α-Al2O3 (space group R-3c), F on O's site next to La on Al's site, charge 0, spin 1/2, about C1 symmetry by HSE (remark: this charge is never the stable one) -> spin population summed over all Al atoms 0.42 electrons, spin population summed over all F atoms 0.13 electrons, spin population summed over all La atoms 0.19 electrons, spin population summed over all O atoms 0.27 electrons
wurtzite AlN (space group P6₃mc, no. 186), beryllium incorporated on the aluminum sublattice next to titanium incorporated on the aluminum sublattice, charge -1, spin 1/2, about Cs symmetry by HSE -> spin population summed over all Al atoms 0.05 electrons, spin population summed over all Be atoms 0.00 electrons, spin population summed over all N atoms 0.07 electrons, spin population summed over all Ti atoms 0.88 electrons